Calculated properties

Within HSE06, Ga2 O6 Zn3 in No. 160 is found to have a computed band gap of 2.80 eV.

Within r2SCAN's bands fitted to HSE06's (with spin-orbit coupling), Al1 Cu1 Te4 Zn2 in No. 121 is found to have a band gap of the bands used, in HSE06 with spin-orbit coupling of 2.04 eV.